ωB97X-D3(BJ) run on transition state of the gas-phase silylation SiH(N(CH3)2)3 + Si2H6 → CH3N(CH3)SiH(SiH3)N(CH3)CH3 + SiH3N(CH3)2, singlet path finished: magnitude of the imaginary frequency = 149 cm-1, total Hirshfeld charge on the first reactant's atoms = 0.29 e
RPBE run on O3≡Si• dangling bond near the SiO2/Si0.5Ge0.5(001) interface, with the Si0.5Ge0.5 pseudomorphically strained to Si, 3.6 Å into the amorphous SiO2 from interface 2, total charge 0, reaction: Si-H + HCl → Si-Cl + H2 (remark: one path at one site in one model; the products have a lower arrangement; not checked against measurements) finished: reverse barrier = 1.86 eV, reaction energy (final less initial state) = -0.39 eV
DD-r2SCAN run on α-GaN, nearest-neighbor V_Ga–S_N pair, net spin 1 μB at charge -1 and 0 μB at charge -2 (remark: from an extrapolated curve; such barriers missed their lab check, and real ones can be far lower) finished: classical capture barrier from the configuration-coordinate curves (hole capture at charge -2) = 1.20 eV
LDA + Kubo-Greenwood on PBEsol geometries run on CoAl (Pm-3m), randomly located oxygen interstitial defects (O_i), 11.8 per 100 lattice sites, begun with parallel moments, atoms at rest, averaged over directions (remark: not checked against measurements; the interstitials may not be on their most stable site; another site could change it twofold or more; not fully relaxed) finished: residual resistivity of one spin channel alone (spin parallel to the starting moments) = 400 μΩ cm, residual resistivity of one spin channel alone (spin antiparallel to the starting moments) = 420 μΩ cm
harmonic transition-state theory on rev-vdW-DF2 run on reaction Ru(cymene)(chd)* + O* → Ru(cyclo[C(C(CH3)2)CHCHC(CH3)CHCH])(chd)* + OH* on Ru(0001) precovered with 7.5 O per nm², 1.59 nm² cell, chd: 1,3-cyclohexadiene, cymene: p-cymene (remark: this method missed its lab check on clean surfaces' barriers; includes a transfer of charge that depends on the cell, and is probably overstated; may be too fast, as any rise to the separated fragments isn't counted) finished: log10 of the forward rate constant in s⁻¹ (200 °C, per site at unit coverages) = 5.7, log10 of the forward rate constant in s⁻¹ (300 °C, per site at unit coverages) = 7.0, log10 of the forward rate constant in s⁻¹ (400 °C, per site at unit coverages) = 8.0
G0W0@ωB97X-D3(BJ)//ωB97X-D3(BJ) run on gaseous LaI2, name: lanthanum diiodide (remark: not checked against measurements) finished: binding energy of occupied level 1 (counted from the highest, with levels of like energy grouped) = 6.0 eV, binding energy of occupied level 2 (counted from the highest, with levels of like energy grouped) = 9.5 eV, binding energy of occupied level 3 (counted from the highest, with levels of like energy grouped) = 9.7 eV, binding energy of occupied level 4 (counted from the highest, with levels of like energy grouped) = 10.0 eV, binding energy of occupied level 5 (counted from the highest, with levels of like energy grouped) = 10.3 eV, binding energy of occupied level 6 (counted from the highest, with levels of like energy grouped) = 20.0 eV
HSE06 ΔSCF on r2SCAN+rVV10 geometries run on p(2×2) asymmetric-dimer reconstruction of clean Ge(100), N atom (in C6H18N3Sn; bonded to 2 C and Sn) of reacted Sn(NMe2)4 (split into C6H18N3Sn (on Ge) and C2H6N (on Ge)), coverage 0.78 per nm² (remark: its lab check passed, but had no case like this; other products may be lower) finished: core-level N 1s binding energy (from the vacuum level of the adsorbate-free surface, calibrated to one measured line) = 402.60 eV
RPBE//r2SCAN+rVV10 run on hydroxylated α-Al2O3(0001), with 15.3 bridging OH per nm², reaction O-H* + SiH2Cl2 → O-SiH2Cl* + HCl (first ligand exchange), 1.37 nm² cell (remark: r2SCAN+rVV10 missed its lab check on barriers) finished: activation barrier (largest rise from a minimum to a saddle) = 0.87 eV
B2GP-PLYP-D3(BJ)//ωB97X-D3(BJ) run on the gas-phase dissociative ionization e⁻ + V(SiMe3)Cl3 → VCl3 + SiMe3⁺ + 2 e⁻ (remark: not checked against measurements; spin-contaminated) finished: thermochemical threshold energy at 0 K = 7.79 eV
B3LYP-D4/C-PCM with no outer waters run on [Ce(C6H6NO6)(H2O)5](aq), distorted capped square antiprismatic, doublet, ligand bound by 1 amine N and 3 carboxyl O; ligand, in any protonation state: nitrilotriacetate finished: highest harmonic wavenumber = 3841 cm-1
harmonic transition-state theory on optB88-vdW//rev-vdW-DF2 run on c-[CCCH2CH2CH(O)CCHCH]* → CHCHCCH(O)CH2CH2CC* on Ir(100) (remark: the same calculation in rev-vdW-DF2 missed its lab check on barriers) finished: log10 of the forward rate constant in s⁻¹ (200 °C) = 5.7, log10 of the forward rate constant in s⁻¹ (300 °C) = 7.0, log10 of the forward rate constant in s⁻¹ (400 °C) = 7.9, log10 of the backward rate constant in s⁻¹ (300 °C) = -1.3
ωB97M-V//ωB97X-D3(BJ) run on gas-phase ligand scrambling SiH2F2 + SiH4 → 2 SiH3F (remark: not checked against measurements) finished: activation enthalpy at 298 K (from separated reactants, singlet path) = 161.9 kJ/mol
ωB97M-V//r2SCAN+rVV10 run on α-AlF3(01-12) at its fivefold site, reaction Al(N2H4)2* + 3 F* → Al vacancy + AlF3(N2H4)2(g) at a top Al atom (originally bonded to 5 F), 1.92 nm² cell (remark: not checked against measurements; a state may be metastable) finished: desorption energy of the etch product = 5.93 eV
r2SCAN+rVV10 run on initially clean anatase TiO2(001) after adsorption of 5.5 HBr/nm², removal of one surface atom as H2O(g), 1.28 nm² cell (remark: not checked against measurements; a rebuilt layer, which a real surface needn't reach; an upper bound; the starting surface has a lower form) finished: removal energy (at the easiest site found, with any ligands taken from the surface) = 1.12 eV
RPBE//r2SCAN+rVV10 run on α-cristobalite SiO2(101) with 4.9 single silanols per nm², reaction Y-O-H* + SiH(NMe2)3 → Y-O-SiH(NMe2)2* + HNMe2 (next cycle's ligand exchange; following O-H* + YCp3 → O-Y(C5H5)2* + CpH and then O-Y(C5H5)2* + H2O → O-Y(C5H5)(OH)* + CpH and then O-Y(C5H5)(OH)* + H2O → O-Y(OH)2* + CpH; the grafted Y is bonded to three O and one OH of the surface), 1.63 nm² cell (remark: not checked against measurements; a surface group had already gained or lost an atom, unlike in the equation; the reference surface relaxed to a lower form; the starting fragment isn't quite the equation's) finished: adsorption energy before reaction (negative if bound) = 0.31 eV, reaction energy (from the separated reactants to the separated products) = -0.21 eV, reaction energy (from the separated reactants to the separated products, at the best site found) = -0.75 eV, reaction energy (from the separated reactants to the adsorbed products, before desorption) = -0.13 eV, desorption energy of the gaseous product = -0.08 eV
HSE06 run on N replacing O near the interface between an Al2O3 overlayer and GaN(0001), 1.1 Å into the amorphous Al2O3 from interface 1, the Ga face, (0001), of GaN against Al2O3, at a site bonded to 2 Al + 1 Ga (remark: one site in one model; includes a wider rearrangement of the stack; not converged with the cell's size; this method missed its lab check) finished: effective correlation energy U (charge +4) = 0.54 eV
LAK on r2SCAN geometries run on amorphous oxide of Ga and Zn in the atomic ratio 1:2, Zn atom (bonded to 4 O; 2.68 Å from the defect) at interstitial H (charge +1; as a hydroxyl; nearest metals Ga at 2.2 Å, Ga at 2.4 Å, Zn at 2.5 Å, Zn at 2.7 Å and Zn at 2.9 Å) (remark: such values missed their lab check; a learned potential made the glass; the sign means little, as η is near 1) finished: quadrupole coupling C_Q of ⁶⁷Zn = -23.4 MHz
PBEsol run on diffusion of Cl along the Mo(110)–Ru(0001) coincidence boundary, matched at 15:16 surface cells, rotated by 24.7°, Ru strained by 3% and 0.9% (remark: the same calculation in r2SCAN missed its lab check; an idealized interface) finished: energy of the substitutional Cl above the most stable state of Cl there = 0.00 eV, energy of the pair of substitutional Cl and a vacancy on Mo sites above the most stable state of Cl there = 1.43 eV, energy of the Cl interstitial or interstitialcy above the most stable state of Cl there = 1.75 eV
LAK on r2SCAN geometries run on amorphous oxide of In and Ga in the atomic ratio 2:1, O atom (bonded to 4 In; 3.54 Å from the defect) at interstitial H (charge -1; as a hydroxyl; nearest metals In at 2.8 Å, In at 2.8 Å, In at 3.0 Å, In at 3.0 Å and In at 3.2 Å) (remark: such values missed their lab check; a learned potential made the glass; metals trap two of the electrons, and in HSE06 such forms are almost never as stable as charge +1; includes a lasting rearrangement of the glass) finished: quadrupole coupling C_Q of ¹⁷O = 1.82 MHz
DD-PBE0 on HSE06 geometries run on bixbyite In2O3 (Ia-3), interstitial N, charge +2, spin 1/2, about C1 symmetry, nucleus: In with 6 O at 2.10 to 2.27 Å, 2.85 Å from the atom with the most spin finished: quadrupole coupling eQVzz/h of ¹¹⁵In = 215 MHz, net spin on the atom (in its Voronoi cell) = 0.004 electrons
LDA run on Lu-substituted polar orthorhombic HfO2 with Lu on 6.25% of cation sites and 1.56% of the O sites vacant to compensate it, (111) film at 0% biaxial strain, one quasi-random Hf30Lu2O63 cell, uniform polarization reversal with the polar and spacer layers swapping roles (remark: not checked against measurements) finished: switching barrier = 61.0 meV per formula unit, energy of the reversed state relative to the start, with the dopants left in place = 15.1 meV per formula unit, spontaneous polarization (half the charge switched along c) = 52.2 μC/cm²
ωB97M-V/SMD//B3LYP-D4 run on Si(OH)2F-GeH3 + H2O2 reaction in water (Si–Ge bond oxidation, cluster model of SiGe), 3 further explicit waters, etchant at 1 mol/L, multistep oxidation (remark: this method missed its lab check; ωB97M-V's barriers for Ge and SiGe are far above those from measured etch rates) finished: Gibbs energy barrier at 25 °C (largest rise from the reactants or any minimum reached first) = 85.2 kJ/mol, log10 of the Eyring rate per bond in s⁻¹ (25 °C, 1 mol/L of etchant) = -2.1, log10 of the second-order Eyring rate constant per bond in L mol⁻¹ s⁻¹ (25 °C, dilute limit) = -2.1
r2SCAN run on amorphous In-Ga-Zn oxide (In:Ga:Zn = 5:1:3), O atom (neighbours Zn at 1.88 Å (which has 4 O), In at 2.05 Å (5 O), In at 2.09 Å (6 O); 3.1 Å from the defect) at interstitial H (charge -1; as H on metal; nearest metals In at 1.8 Å, In at 2.0 Å, Zn at 2.5 Å, Zn at 2.7 Å and In at 2.9 Å) (remark: not checked against measurements; a learned potential made the glass; usually not the lowest form at this charge; without the cell's charged background, about 0.2 eV higher per unit of positive charge; with the core hole its sign may differ) finished: initial-state O 1s binding-energy shift (relative to its element's mean in the defect-free film) = -0.38 eV, initial-state O 1s binding-energy shift (relative to the same atom without the defect) = -0.62 eV
rev-vdW-DF2 run on Si0.5Ge0.5(100), with OH on each dimer's Si and H on its Ge, on alternate sides of the row, band of the bend of GeH bonded to Ge and two Si (2 modes per cell) at the reacting site before the step O-H* + SiMe3(NMe2) → O-SiMe3* + HNMe2, 1.2 nm² cell (remark: not checked against measurements; one random arrangement of the alloy) finished: infrared intensity (per cell, field normal to the surface) = 0.7 km/mol
r2SCAN+rVV10 run on HfO2 (Pca2₁) doped with Ce at 12.5% of the cation sublattice, (001) film at -2% biaxial strain, one quasi-random Hf28Ce4O64 cell, lowest unconstrained path found for polarization reversal in 32 formula units (remark: not checked against measurements) finished: switching barrier = 43.5 meV per formula unit
ωB97M-V/SMD//B3LYP-D4 run on aqueous-phase H2O2/HCl oxidation of the Si–Si bond in a SiF3-SiH3 cluster representing silicon, 3 further explicit waters, etchant at 1 mol/L, its parts already together, multistep oxidation (remark: this method missed its lab check; in ωB97M-V/SMD it lies below a neighboring minimum, so is no barrier from that side) finished: Gibbs energy of the first transition state relative to the separated reactants (Si-O forms and H transfer, 25 °C) = 44.8 kJ/mol
ωB97M-V/SMD//B3LYP-D4 with no outer waters run on aqueous conversion of [CeBr(H2O)8]³⁺ (tricapped trigonal prismatic, singlet) to [CeBr(H2O)7]³⁺ (square antiprismatic, singlet), balanced by liquid water (remark: not checked against measurements) finished: standard Gibbs energy change at 25 °C = 3.3 kJ/mol
r2SCAN run on near-interface O interstitial in HfO2/Si(001), 0.9 Å into the amorphous HfO2 from interface 2, the lower (001) face of Si against HfO2, bonded to 1 Hf + 1 Si at charge 0, bonded to 1 Hf + 1 Si at charge -2, Fermi level at the VBM of Si, against O2 molecules (remark: one site in one model; the defect moves or rebonds away from this site; not checked against measurements) finished: formation energy (charge 0) = -3.88 eV
r2SCAN + Landauer transport run on titanium at the Σ19 (331)[1-10] symmetric tilt grain boundary in fcc aluminum, substituting for Al, 2.88 solute atoms per nm² (remark: this method missed its lab check on pure metals' clean boundaries; may not be converged) finished: specific resistance added to the clean boundary's = 0.274 fΩ m², specific resistance = 0.647 fΩ m², mean electron reflection probability = 47.1 %, Landauer conductance per area = 0.7274 ×10¹⁵ S/m²
r2SCAN ΔSCF run on amorphous In-Ga-Zn oxide (In:Ga:Zn = 1:2:1), Ga atom (neighbours O at 1.82, 1.83 and 1.87 Å; H at 1.65 Å; nearest metal Ga at 3.07 Å; 1.65 Å from the defect) at interstitial H (charge -1; as H on metal; nearest metals Ga at 1.7 Å, In at 2.1 Å, Zn at 3.5 Å, Ga at 3.6 Å and Ga at 3.8 Å) (remark: not checked against measurements; a learned potential made the glass; usually not the lowest form at this charge; includes a lasting rearrangement of the glass; without the cell's charged background, about 0.2 eV higher per unit of positive charge) finished: core-level Ga 2p binding-energy shift (relative to its element's mean in the defect-free film) = -0.29 eV
LAK on r2SCAN geometries run on amorphous oxide of In and Zn in the atomic ratio 2:1, In atom (bonded to 5 O at 2.08 to 2.19 Å), defect-free, quenched sample 3 (remark: such values missed their lab check, which had only other elements; a learned potential made the glass) finished: quadrupole coupling C_Q of ¹¹⁵In = 127 MHz
HISS run on 3C-SiC, point defect N_i, net spin 1 μB at charge +2 and 0 μB at charge +1 (remark: the spin is unsure; this method missed its lab check) finished: transition level above valence band (+2/+1) = 0.56 eV, transition level below conduction band (+2/+1) = 2.19 eV